- tetragonal Rh2AgIn intermetallic in P4/mmm, at the lattice parameters of Rh2ZnIn: DFT-r2SCAN nearest-neighbor distance averaged over all atoms 2.675 Å, average distance from the Ag site to its 8 nearest neighbors 2.694 Å
- tetragonal AgPbSeF in P4/nmm, (001) in-plane biaxial strain of -1.5%, no out-of-plane cell relaxation: DFT-r2SCAN nearest-neighbor distance averaged over all atoms 2.647 Å, shortest F–neighbor distance in the first coordination shell 2.526 Å, longest F bond length in the first coordination shell 2.526 Å
- β-Ga2O3 in C2/m, -4.5% biaxial strain in the (001) plane, other dimensions held: DFT-r2SCAN nearest-neighbor distance averaged over all atoms 1.829 Å, shortest Ga–neighbor distance in the first coordination shell 1.810 Å, longest Ga bond length in the first coordination shell 1.997 Å
- monoclinic InAl2P2Sb in Cm, +2.4% [100] uniaxial strain, lateral dimensions fixed: DFT-r2SCAN nearest-neighbor distance averaged over all atoms 2.469 Å, shortest Sb–neighbor distance in the first coordination shell 2.636 Å, longest Sb bond length in the first coordination shell 2.844 Å
- monoclinic SrAs2O6 in C2/m, at the lattice parameters of SrV2O6: DFT-r2SCAN nearest-neighbor distance averaged over all atoms 1.853 Å, average distance from the As site to its 5 nearest neighbors 1.843 Å
- trigonal RbMoSeO6 in P312, +3% [11-20] uniaxial strain, lateral dimensions fixed: DFT-r2SCAN nearest-neighbor distance averaged over all atoms 1.986 Å
- rhombohedral Zr4Pt3NiGe4 (zirconium platinum nickel germanide) in R3m, at the lattice parameters of Ti4Pt3NiGe4: DFT-r2SCAN nearest-neighbor distance averaged over all atoms 2.508 Å, mean radius of the first coordination shell around the zirconium site 2.633 Å
- trigonal PbZn3S3Te in P3m1, at the lattice parameters of HgZn3S3Te: DFT-r2SCAN nearest-neighbor distance averaged over all atoms 2.381 Å, average distance from the Pb site to its 4 nearest neighbors 2.748 Å
- rhombohedral CdZn4S5 (cadmium zinc sulfide) in R3m, at the lattice parameters of CdZn4Se5: DFT-HSE06 nearest-neighbor distance averaged over all atoms 2.472 Å, average distance from the S site to its 4 nearest neighbors 2.508 Å
- trigonal SrAlSi2 (strontium aluminum silicide) in P-3m1, at the lattice parameters of LaAlSi2: DFT-r2SCAN nearest-neighbor distance averaged over all atoms 2.636 Å, average distance from the Sr site to its 12 nearest neighbors 3.306 Å
- tetragonal NbRuCo2 intermetallic in P4/mmm, +1.5% [001]/[110] shear strain: DFT-r2SCAN nearest-neighbor distance averaged over all atoms 2.604 Å, shortest Ru–neighbor distance in the first coordination shell 2.604 Å, longest Ru bond length in the first coordination shell 2.632 Å
- rhombohedral Zr3SeS5 in R3, (0001) in-plane biaxial strain of +1%, no out-of-plane cell relaxation: HSE06+D3 nearest-neighbor distance averaged over all atoms 2.576 Å, shortest S–neighbor distance in the first coordination shell 2.561 Å, longest S bond length in the first coordination shell 2.566 Å
- rhombohedral HfNbC (hafnium niobium carbide) in R3m, at the lattice parameters of TiNbC: DFT-PBEsol nearest-neighbor distance averaged over all atoms 2.142 Å, average distance from the Hf site to its 3 nearest neighbors 2.190 Å
- cubic RbGaH4 (rubidium gallium hydride) in F-43m, at the lattice parameters of CsGaH4: DFT-r2SCAN nearest-neighbor distance averaged over all atoms 1.871 Å, average distance from the Rb site to its 12 nearest neighbors 3.295 Å
- tetragonal Sc2Zr2Cu intermetallic in I4/mmm, at the lattice parameters of Sc2Zr2Ag: DFT-r2SCAN nearest-neighbor distance averaged over all atoms 2.986 Å, average distance from the Cu site to its 12 nearest neighbors 2.960 Å
- monoclinic Sn4SSeTe2 in Pm, at the lattice parameters of Ge4SSeTe2: r²SCAN+rVV10 nearest-neighbor distance averaged over all atoms 2.713 Å, mean radius of the first coordination shell around the tin site 2.765 Å
- hexagonal ZrSiC2 in P6_3mc, (0001) in-plane biaxial strain of -2.25%, no out-of-plane cell relaxation: DFT-HSE06 nearest-neighbor distance averaged over all atoms 1.947 Å, shortest C–neighbor distance in the first coordination shell 1.878 Å, longest C bond length in the first coordination shell 2.086 Å
- orthorhombic WRh intermetallic in Pmma, (010) in-plane biaxial strain of +2.4%, no out-of-plane cell relaxation: DFT-r2SCAN nearest-neighbor distance averaged over all atoms 2.741 Å, shortest Rh–neighbor distance in the first coordination shell 2.741 Å, longest Rh bond length in the first coordination shell 2.848 Å
- La6IrO12 in R-3, +2.4% uniaxial strain along [0001], other dimensions held: DFT-HSE06 nearest-neighbor distance averaged over all atoms 2.193 Å, shortest La–neighbor distance in the first coordination shell 2.335 Å, longest La bond length in the first coordination shell 2.769 Å
- trigonal ZrNiZnAl intermetallic in P-3m1, at the lattice parameters of ZrNiAuAl: DFT-r2SCAN nearest-neighbor distance averaged over all atoms 2.584 Å, average distance from the Zn site to its 11 nearest neighbors 2.828 Å
- InGa2B2Bi5 in R3m, on the lattice of InGa2B2Sb5: DFT-r2SCAN nearest-neighbor distance averaged over all atoms 2.470 Å, mean radius of the first coordination shell around the bismuth site 2.497 Å
- rhombohedral NiZrO3 (nickel zirconium oxide) in R-3, (10-10) in-plane biaxial strain of +1.5%, no out-of-plane cell relaxation: DFT-HSE06 nearest-neighbor distance averaged over all atoms 2.050 Å, shortest O–neighbor distance in the first coordination shell 2.027 Å, longest O bond length in the first coordination shell 2.212 Å
- orthorhombic Ag8CuNi intermetallic in Cmmm, (001) in-plane biaxial strain of +3%, no out-of-plane cell relaxation: DFT-r2SCAN nearest-neighbor distance averaged over all atoms 2.773 Å, shortest Cu–neighbor distance in the first coordination shell 2.690 Å, longest Cu bond length in the first coordination shell 2.900 Å
- monoclinic Ge2STeSe2 in Cm, at the lattice parameters of Si2STeSe2: r²SCAN+D3(BJ) nearest-neighbor distance averaged over all atoms 2.330 Å, average distance from the Ge site to its 4 nearest neighbors 2.379 Å
- trigonal SnGe7C4 in P3m1, +1% [11-20] uniaxial strain, lateral dimensions fixed: DFT-r2SCAN nearest-neighbor distance averaged over all atoms 2.091 Å, shortest Ge–neighbor distance in the first coordination shell 1.973 Å, longest Ge bond length in the first coordination shell 2.450 Å
- BaAg2SiS4 in I222, on the lattice of BaAg2SiSe4: DFT-r2SCAN nearest-neighbor distance averaged over all atoms 2.411 Å, average distance from the S site to its 3 nearest neighbors 2.600 Å
- Ir2CuAl4 in R-3m, +1.5% shear strain between [1-100] and [11-20]: DFT-r2SCAN nearest-neighbor distance averaged over all atoms 2.499 Å, shortest Ir–neighbor distance in the first coordination shell 2.470 Å, longest Ir bond length in the first coordination shell 2.901 Å
- tetragonal Ca3Ti2O7 (calcium titanium oxide) in I4/mmm, at the lattice parameters of Sr3Ti2O7: DFT-HSE06 nearest-neighbor distance averaged over all atoms 2.100 Å, mean radius of the first coordination shell around the calcium site 2.710 Å
- cubic Hf3Sn intermetallic in Pm-3m, at the lattice parameters of Ti3Sn: DFT-r2SCAN nearest-neighbor distance averaged over all atoms 2.938 Å, average distance from the Hf site to its 12 nearest neighbors 2.938 Å
- rhombohedral Sb2S2Te in R-3m, (0001) in-plane biaxial strain of +1.5%, no out-of-plane cell relaxation: r²SCAN+D3(BJ) nearest-neighbor distance averaged over all atoms 2.789 Å, shortest Sb–neighbor distance in the first coordination shell 2.700 Å, longest Sb bond length in the first coordination shell 2.700 Å
- rhombohedral Sc3GaAlN5 (scandium gallium aluminum nitride) in R3m, +3% [0001] uniaxial strain, lateral dimensions fixed: DFT-r2SCAN nearest-neighbor distance averaged over all atoms 2.025 Å, shortest N–neighbor distance in the first coordination shell 1.921 Å, longest N bond length in the first coordination shell 2.169 Å
- orthorhombic BaCaCdO3 (barium calcium cadmium oxide) in Cmcm: DFT-r2SCAN (remark: doubtful: two programs disagree under PBEsol) nearest-neighbor distance averaged over all atoms 2.244 Å, lattice parameter b 12.64 Å